According to hybrid DFT (HSE06), SrPb2Te3 in P-3m1, trigonal has a theoretical smallest direct gap of 1.724 eV and a median energy of the optical transitions of 3.376 eV.

According to TM, C2H7N3O2 in P-1 has a theoretical smallest direct gap of 3.943 eV.

According to MN15, Mg2BeZn2Te5 in I-4m2, tetragonal has a theoretical smallest direct gap of 3.797 eV.

At the DFT (PBEsol) level, Hf4ZrTiN4O6 in Cm (at 4 GPa) shows a theoretical smallest direct gap of 2.464 eV.

According to HSE06+D3, C5FeO5 in C2/c (+2% biaxial strain in the (001) plane, other dimensions held) has a theoretical smallest direct gap of 4.962 eV, an energy relative to the unstrained cell of 0.106 meV/atom and a mean in-plane stress, positive in tension of 0.338 GPa.

According to DD-RSH-CAM, AlSBr in P21/m (on the lattice of AlSCl) has a theoretical smallest direct gap of 4.864 eV.

According to GFN1-xTB (tight binding), Si in C2/m, monoclinic has a theoretical smallest direct gap of 0.433 eV. Experimentally, Si (Fd-3m) has a smallest direct gap of 3.4 eV (298 K, at Γ).

According to MS-PBEl, Ge2H12B2N2 in P2_1/c, monoclinic has a theoretical smallest direct gap of 4.489 eV.

According to DD-r²SCANH, CClF3 in Cmc2_1, orthorhombic (under 3 GPa) has a theoretical smallest direct gap of 11.90 eV.

According to hybrid DFT (HSE06), Li4CdN2 in C2/m, monoclinic (+1.2% biaxial strain parallel to (0001)) has a theoretical smallest direct gap of 2.477 eV, a hole mass (harmonic mean over directions) of 1.102 m_e and a median energy of the optical transitions of 4.965 eV.

According to hybrid DFT (HSE06), CdZrN2 in I4_1/amd, tetragonal has a theoretical smallest direct gap of 2.821 eV and a hole mass (harmonic mean over directions) of 0.532 m_e.

According to DFT (PBEsol), Cd2Sn2SiO8 in C2/m, monoclinic (under 2.5 GPa) has a theoretical smallest direct gap of 1.066 eV.